| crystal | case | functional | mean length of its Si-Si bonds to the surface before the kick [Å] | Si-Br bond distance internal to the group, pre-kick [Å] | total QTAIM charge of the group prior to recoil [e] |
|---|---|---|---|---|---|
| Si(111) with singly terminated top-layer atoms (0.9 per nm² carrying Br instead of H, any others keeping H) | recoil ejection of SiBr from the surface, COM kick to SiBr along the outward normal, 3 Si-Si bonds to slab, group's Si at depth 2.26 Å from topmost atom, A_cell = 1.15 nm², T = 0 K | r2SCAN meta-GGA | 2.34 | 2.26 | -0.24 |